Computed values

## monoclinic Mg₂Ta₂O₇ (C2/m)
HSE06 hybrid DFT results
volume per atom: 13.6 Å³ per atom

## orthorhombic TaAs₂SbO₁₀ (Fmm2), at a pressure of 8 GPa
r2SCAN meta-GGA results
volume per atom: 10.8 Å³ per atom